Computed values

Crystal, Symmetry, Functional, Mean distance from the I site to its 3 nearest neighbours [Å]
Mn2GeI6, C2/m, r²SCAN+rVV10, 2.932